DFT results

phosphorus pentoxide (P2O5) (space group No. 8) by r2SCAN+rVV10 → bulk elastic modulus 62 GPa; vs measured: P2O5 (amorphous): bulk modulus = 25.3 GPa